Computed values

Compound	System	Functional	Remark	Result
the aqueous oxidation of the Si-H bond of Si(BH3⁻)(SiH3)(OH)-H (a cluster model of silicon with boron) by peracetic acid	3 further explicit waters, etchant at 1 mol/L, one-step oxidation	ωB97M-V/C-PCM//B3LYP-D4	this method missed its lab check; the change with temperature is unreliable; B3LYP-D4 and ωB97M-V disagree, so the saddle may be misplaced	log10 of the Eyring rate per bond in s⁻¹ (80 °C, 1 mol/L of etchant) -4.4
Ga–O bond cleavage in GaF2(H2O)-OGa(OH)2(H2O) (a cluster model of Ga2O3) by HF in aqueous solution	3 further explicit waters, etchant at 1 mol/L, a path on which the metal first binds the new group	ωB97M-V/C-PCM//B3LYP-D4	this method missed its lab check; the change with temperature is unreliable; the metal has fewer neighbors than in many solids, so may react far more easily than its film; the metal may hold too few waters; ωB97M-V's barriers on metals are below measured ones; forms with a further bridge, which can be much lower, were left out	log10 of the Eyring rate per bond in s⁻¹ (80 °C, 1 mol/L of etchant) 11.3
breaking of the Si-O bond in a cluster model of SiO2, Si(OSiH3)(OH)2-OSiH3, by H3PO4 with H3O⁺ participation in the aqueous phase	3 further explicit waters, etchant at 1 mol/L, its parts already together, associative path	LC-ωPBE-D3(BJ)/SMD//B3LYP-D4	this method missed its lab check; the change with temperature is unreliable	log10 of the Eyring rate per bond in s⁻¹ (80 °C, 1 mol/L of preassociated etchant) 1.7; log10 of the Eyring rate per bond in s⁻¹ (160 °C, 1 mol/L of preassociated etchant) 1.8
the aqueous cleavage of the Si-O bond of Si(OH)F2-OSiH3 (a cluster model of SiO2) by HF with acetic acid	3 further explicit waters, etchant at 1 mol/L, its parts already together, associative path	PBE0-D3(BJ)/SMD//B3LYP-D4	this method missed its lab check; the change with temperature is unreliable	log10 of the Eyring rate per bond in s⁻¹ (80 °C, 1 mol/L of preassociated etchant) 5.5
aqueous cleavage of the Si-O bond of Si(C2H5)(OH)2-OSiH3 (a cluster model of a low-k film or a silane's monolayer) by acid hydrolysis with H3O⁺	3 further explicit waters, etchant at 1 mol/L, associative path	PBE0-D3(BJ)/SMD//B3LYP-D4	this method missed its lab check; the change with temperature is unreliable; probably too high, as the hydronium must stay beside the bond	log10 of the Eyring rate per bond in s⁻¹ (80 °C, 1 mol/L of etchant) -2.3; log10 of the Eyring rate per bond in s⁻¹ (160 °C, 1 mol/L of etchant) -1.4
the aqueous oxidation of the Ge-H bond of Ge(SiH3)F2-H (a cluster model of SiGe) by HO2⁻	3 further explicit waters, etchant at 1 mol/L, multistep oxidation	LC-ωPBE-D3(BJ)/SMD//B3LYP-D4	this method missed its lab check; the change with temperature is unreliable; ωB97M-V's barriers for Ge and SiGe are far above those from measured etch rates	log10 of the Eyring rate per bond in s⁻¹ (80 °C, 1 mol/L of etchant) -8.9
aqueous reaction between the HF2⁻ anion and SiH2(SiH3)-H (a cluster analogue of silicon) that breaks the Si–H bond	3 further explicit waters, etchant at 1 mol/L, associative path	DLPNO-CCSD(T)/CBS//B3LYP-D4 plus ωB97M-V/SMD solvation	this method missed its lab check; the change with temperature is unreliable	log10 of the Eyring rate per bond in s⁻¹ (80 °C, 1 mol/L of etchant) -0.5
In–N bond cleavage in In(OH)2(H2O)-NH2 (a cluster model of InN) by HF in aqueous solution	3 further explicit waters, etchant at 1 mol/L, a path on which the metal first binds the new group	r²SCAN-D4/SMD//B3LYP-D4	this method missed its lab check; the change with temperature is unreliable; the metal has fewer neighbors than in many solids, so may react far more easily than its film; the metal may hold too few waters; ωB97M-V's barriers on metals are below measured ones	log10 of the Eyring rate per bond in s⁻¹ (80 °C, 1 mol/L of etchant) 5.1
SiH2(OH)-GeH3 + CH3C(O)OOH reaction in water (Si-Ge bond oxidation, cluster model of SiGe)	3 further explicit waters, etchant at 1 mol/L, multistep oxidation	r²SCAN-D4/SMD//B3LYP-D4	this method missed its lab check; the change with temperature is unreliable; ωB97M-V's barriers for Ge and SiGe are far above those from measured etch rates	log10 of the Eyring rate per bond in s⁻¹ (80 °C, 1 mol/L of etchant) 2.8
HF2⁻-mediated In–O bond scission in the In2O3 model cluster InF2(H2O)-OIn(OH)2(H2O) in water	3 further explicit waters, etchant at 1 mol/L, a path on which the metal first binds the new group	ωB97M-V/C-PCM//B3LYP-D4	this method missed its lab check; the change with temperature is unreliable; the metal has fewer neighbors than in many solids, so may react far more easily than its film; the metal may hold too few waters; ωB97M-V's barriers on metals are below measured ones; forms with a further bridge, which can be much lower, were left out	log10 of the Eyring rate per bond in s⁻¹ (80 °C, 1 mol/L of etchant) 3.4
oxidative attack of H2O2 on the Si–Si bond of SiH2(OH)–SiH2F (a cluster representing silicon) in water	3 further explicit waters, etchant at 1 mol/L, multistep oxidation	PBE0-D3(BJ)/SMD//B3LYP-D4	this method missed its lab check; the change with temperature is unreliable	log10 of the Eyring rate per bond in s⁻¹ (80 °C, 1 mol/L of etchant) 3.6
the aqueous cleavage of the Si-O bond of Si(CH3)2(OH)-OSi(OH)3 (a cluster model of a low-k organosilicate) by OH⁻	3 further explicit waters, etchant at 1 mol/L, associative path	PBE0-D3(BJ)/SMD//B3LYP-D4	this method missed its lab check; the change with temperature is unreliable	log10 of the Eyring rate per bond in s⁻¹ (80 °C, 1 mol/L of etchant) -0.2
Si–O bond-breaking reaction of the SiO2 model cluster Si(OH)2F-OSiH3 with HO2⁻ (O–O bond retained) in water	3 further explicit waters, etchant at 1 mol/L, associative path	PBE0-D3(BJ)/SMD//B3LYP-D4	this method missed its lab check; the change with temperature is unreliable	log10 of the Eyring rate per bond in s⁻¹ (80 °C, 1 mol/L of etchant) 2.6
aqueous Si–N bond cleavage in Si(NH2)(OH)2-NH2 (Si3N4 cluster model) by H2O with the assistance of H3PO4	3 further explicit waters, etchant at 1 mol/L, associative path	ωB97M-V/C-PCM//B3LYP-D4	this method missed its lab check; the change with temperature is unreliable; ωB97M-V's Si-N barriers are far below those from measured etch rates	log10 of the Eyring rate per bond in s⁻¹ (80 °C, 1 mol/L of etchant) 9.9; log10 of the Eyring rate per bond in s⁻¹ (160 °C, 1 mol/L of etchant) 8.8
Si-H bond cleavage in Si(GeH3)2F-H (SiGe cluster model) by aqueous OH⁻	3 further explicit waters, etchant at 1 mol/L, associative path	r²SCAN-D4/SMD//B3LYP-D4	this method missed its lab check; the change with temperature is unreliable	log10 of the Eyring rate per bond in s⁻¹ (80 °C, 1 mol/L of etchant) 5.9
aqueous cleavage of the Si-O bond of Si(CH3)2-O in the ring Si(CH3)2O(SiH2O)2 (a cluster model of a low-k organosilicate) by OH⁻	3 further explicit waters, etchant at 1 mol/L, associative path	ωB97M-V/C-PCM//B3LYP-D4	this method missed its lab check; the change with temperature is unreliable	log10 of the Eyring rate per bond in s⁻¹ (80 °C, 1 mol/L of etchant) 2.6
aqueous cleavage of the B-O bond of B(OH)2-OSi(OH)3 (a cluster model of borosilicate glass) by water (helped by acetic acid)	3 further explicit waters, etchant at 1 mol/L, associative path	PBE0-D3(BJ)/SMD//B3LYP-D4	this method missed its lab check; the change with temperature is unreliable	log10 of the Eyring rate per bond in s⁻¹ (80 °C, 1 mol/L of etchant) 4.7
aqueous cleavage of the Si-O bond of Si(OSiH3)2(SiH3)-OSiH3 (a cluster model of silicon's native oxide) by water	3 further explicit waters, in pure water, associative path	LC-ωPBE-D3(BJ)/SMD//B3LYP-D4	this method missed its lab check; the change with temperature is unreliable	log10 of the Eyring rate per bond in s⁻¹ (80 °C, in pure water) -2.9; log10 of the Eyring rate per bond in s⁻¹ (160 °C, in pure water) -2.0
aqueous-phase Si–C bond cleavage by H2O in a Si(OH)2F-CH3 cluster model of low-k organosilicate glass	3 further explicit waters, in pure water, direct path with no adduct	DLPNO-CCSD(T)/CBS//B3LYP-D4 plus ωB97M-V/SMD solvation	this method missed its lab check; the change with temperature is unreliable	log10 of the Eyring rate per bond in s⁻¹ (80 °C, in pure water) -17.9; log10 of the Eyring rate per bond in s⁻¹ (160 °C, in pure water) -14.0
aqueous cleavage of the Si-O bond of Si(OSi(OH)3)2(OH)-OSi(OH)3 (a cluster model of SiO2) by acid hydrolysis with H3O⁺	3 further explicit waters, etchant at 1 mol/L, associative path	r²SCAN-D4/SMD//B3LYP-D4	this method missed its lab check; the change with temperature is unreliable; probably too high, as the hydronium must stay beside the bond	log10 of the Eyring rate per bond in s⁻¹ (80 °C, 1 mol/L of etchant) -2.6; log10 of the Eyring rate per bond in s⁻¹ (160 °C, 1 mol/L of etchant) -2.0
aqueous oxidation of the Si-H bond of Si(SiH3)(PH2)(OH)-H (a cluster model of silicon with phosphorus) by HO2⁻	3 further explicit waters, etchant at 1 mol/L, multistep oxidation	ωB97M-V/C-PCM//B3LYP-D4	this method missed its lab check; the change with temperature is unreliable; probably too high, as this functional overestimates saddles with a long O-O bond	log10 of the Eyring rate per bond in s⁻¹ (80 °C, 1 mol/L of etchant) 4.4
OH⁻-mediated Si–Sn bond scission in the SiGeSn model cluster SiF3-SnH3 in water	3 further explicit waters, etchant at 1 mol/L, associative path	ωB97M-V/C-PCM//B3LYP-D4	this method missed its lab check; the change with temperature is unreliable; rough, as its top isn't a saddle	log10 of the Eyring rate per bond in s⁻¹ (80 °C, 1 mol/L of etchant) 5.5
the aqueous cleavage of the Si-H bond of Si(BH3⁻)(SiH3)(OH)-H (a cluster model of silicon with boron) by water	3 further explicit waters, in pure water, direct path with no adduct	ωB97M-V/C-PCM//B3LYP-D4	this method missed its lab check; the change with temperature is unreliable	log10 of the Eyring rate per bond in s⁻¹ (80 °C, in pure water) -11.2; log10 of the Eyring rate per bond in s⁻¹ (160 °C, in pure water) -8.4
oxidation of the Si–Ge bond in the SiGe cluster model SiH2(GeH3)-GeH3 by H2O2 in aqueous solution	3 further explicit waters, etchant at 1 mol/L, multistep oxidation	LC-ωPBE-D3(BJ)/SMD//B3LYP-D4	this method missed its lab check; the change with temperature is unreliable; ωB97M-V's barriers for Ge and SiGe are far above those from measured etch rates	log10 of the Eyring rate per bond in s⁻¹ (80 °C, 1 mol/L of etchant) -10.2